With r²SCAN, we obtain for the (310) IrTaTi4 surface in C2/m a surface energy of 2.20 J/m2.
Calculations on the (01-12) Al2BaSb2O7 surface in R32 with r²SCAN+rVV10 yield a surface energy of 1.01 J/m2.
Calculations on the (010) FeMn2Ge3 surface in Cmmm with r²SCAN yield a surface energy of 1.43 J/m2.
Calculations on the (113) surface of Ba2SmInSe5 in Cmc21 with r²SCAN+rVV10 (remark: may be polar) yield a surface energy of 0.66 J/m2.
With r²SCAN+rVV10, we obtain for the (22-1) Bi5InHg2 surface in Cm (remark: perhaps lowered by a distortion) a surface energy of 0.44 J/m2.
Calculations on the (111) surface of NbIr5 in Cmmm with r²SCAN yield a surface energy of 3.01 J/m2.
With r²SCAN+rVV10, we obtain for the (001) CdCu2SiSe3S surface in Cm (remark: may be polar) a surface energy of 1.10 J/m2.
With r²SCAN, we obtain for the (100) Zn4Ni15Ge surface in P4/mmm a surface energy of 2.14 J/m2.
Calculations on the (100) IrY2O6 surface in P2_1/c with r²SCAN yield a surface energy of 0.87 J/m2.
With r²SCAN, we obtain for the (01-18) NbHf4N5 surface in R-3m a surface energy of 1.84 J/m2.
With r²SCAN, we obtain for the (0001) Al2Fe3V surface in P-3m1 (alternative slab cut) a surface energy of 2.33 J/m2.
With r²SCAN+D4, we obtain for the (011) ScGeTe4 surface in Cmc2_1 a surface energy of 0.26 J/m2.
With r²SCAN, we obtain for the (120) Ga2Sr5As6 surface in Pbam a surface energy of 0.75 J/m2.
With r²SCAN, we obtain for the (10-13) InAcSr surface in P6_3/mmc a surface energy of 0.72 J/m2.
With r²SCAN, we obtain for the (001) MoBe15O16 surface in Cm (remark: may be polar) a surface energy of 0.97 J/m2.
With r²SCAN, we obtain for the (21-30) surface of Zr5CSb3 in P63/mcm a surface energy of 1.20 J/m2.
With r²SCAN, we obtain for the (100) Ga6Ho surface in P4/nbm a surface energy of 0.82 J/m2.
With r²SCAN, we obtain for the (11-20) ordered HgSe0.2S0.8 surface in R3m a surface energy of 0.23 J/m2.
Calculations on the (10-10) Ga3Ta2Zr3 surface in P6_3/mcm with r²SCAN yield a surface energy of 2.11 J/m2.
With r²SCAN, we obtain for the (010) SnGaInO5 surface in Pnma a surface energy of 0.90 J/m2.
Calculations on the (11-20) ordered Bi2Te1.5Se1.5 surface in R3m with r²SCAN+rVV10 yield a surface energy of 0.57 J/m2.
Calculations on a (0001) slab of rosiaite (PbSb2O6) with r²SCAN (remark: may be polar) yield a surface energy of 1.51 J/m2.
With r²SCAN, we obtain for the (101) ZnBa2N2 surface in I4/mmm a surface energy of 0.59 J/m2.
With r²SCAN, we obtain for the (001) Mn2YGe2 surface in I4/mmm a surface energy of 1.22 J/m2.
With r²SCAN+rVV10, we obtain for the (321) Hg12Mg3CuS16 surface in I-43m a surface energy of 0.52 J/m2.
Calculations on the (001) Ni2CaGe2 surface in I4/mmm (NM calculation) with r²SCAN+rVV10 yield a surface energy of 1.38 J/m2.
With r²SCAN, we obtain for the (0001) In6Ca2BaO12 surface in P-6 a surface energy of 1.75 J/m2.
With r²SCAN, we obtain for the (021) Hf3CP surface in Cmcm a surface energy of 2.25 J/m2.
Calculations on the (010) ordered CdSe0.75S0.25 surface in Pmn2_1 with r²SCAN+rVV10 yield a surface energy of 0.45 J/m2.
Calculations on the (111) Cu2BaTe2 surface in Pnma with r²SCAN+rVV10 yield a surface energy of 0.61 J/m2.
With r²SCAN, we obtain for the (20-21) Hf3SiC2 surface in P6_3/mmc a surface energy of 2.21 J/m2.
Calculations on the (201) surface of Li3SrP2 in C2/m with r²SCAN yield a surface energy of 0.66 J/m2.